At the r2SCAN level, an As atom occupying a Zn lattice site (As$_{Zn}$) in ordered Mg$_{0.25}$Zn$_{0.75}$Se in P$\bar{4}$3m, #215 (chemically ordered alloy) shows a shortest As–Zn bond length, q = -1 of 2.50 Å and a Δr(As) from the lattice site, q = -1 of 0.86 Å.
At the DD-RSH-CAM level, an interstitial As atom (As$_{i}$) in ordered Mg$_{0.5}$Zn$_{0.5}$Se in P$\bar{4}$m2, #115 (chemically ordered alloy) shows a shortest As–Zn bond length, q = +1 of 2.38 Å, a shortest As–Se bond length, q = 0 of 2.35 Å and a shortest As–Zn bond length, q = -1 of 2.35 Å.